Computed values

1. stannite SnMgCu<sub>2</sub>S<sub>4</sub>: r2SCAN meta-GGA electron Fröhlich coupling constant 0.235, electron polaron binding energy 9.1 meV, polaronic electron mass 0.18 m₀, hole Fröhlich coupling constant 0.517, binding energy of the hole polaron 20 meV, mean longitudinal optical phonon energy 39 meV
2. La2TeF4 (space group R-3m), at 300 K: r2SCAN meta-GGA phonon frequency below which 50% of the heat is carried for a grain size of 100 nm 67 cm⁻¹, phonon frequency below which 90% of the heat is carried for a grain size of 100 nm 163 cm⁻¹
3. double perovskite RuHoBa<sub>2</sub>O<sub>6</sub>, T/K = 300: r2SCAN meta-GGA percentage ratio of third-order to harmonic forces under classical thermal sampling 16, percent of heat-carrying phonon scattering due to four-phonon processes 16, percentage contribution of tunneling to thermal conductivity 4
4. K4ZnAs2 (space group R-3m): r²SCAN+rVV10 and r²SCAN electron Fröhlich coupling constant 1.32, electron polaron binding energy 24 meV, polaronic electron mass 0.33 m₀, hole Fröhlich coupling constant 4.66, binding energy of the hole polaron 87 meV, mean longitudinal optical phonon energy 18 meV
5. Rb<sub>2</sub>TeSe<sub>2</sub> (space group Cmc2<sub>1</sub>): r²SCAN+rVV10 and r²SCAN C44 10.6 GPa, C55 14.3 GPa, C66 8.7 GPa
6. BaSr2TiO5 (space group Immm): r2SCAN meta-GGA root-mean-square displacement of titanium atoms along a at 298 K 0.060 Å, square root of the b-axis mean-square displacement of Ti at 298 K 0.078 Å, rms displacement of Ti along c at 298 K 0.067 Å, root-mean-square displacement of oxygen atoms along a at 298 K 0.092 Å, square root of the b-axis mean-square displacement of O at 298 K 0.090 Å, rms displacement of O along c at 298 K 0.084 Å
7. BaSi2As2 (space group P42mc): r2SCAN meta-GGA fixed-lattice dE_CBM/dT at 300 K -0.12 meV/K, ZPR_c at fixed lattice constants -33 meV, electron–phonon renormalisation of the conduction band minimum at 300 K with fixed lattice parameters -55 meV
8. Heusler Pd2HfAl (space group Fm-3m): r2SCAN meta-GGA wavenumber of the most intense Raman band 74 cm⁻¹